Within DFT-PBEsol, Nb4Co3Ni (Amm2) is found to have a lowest optical phonon at the zone centre (negative if imaginary) of -32.70 cm⁻¹.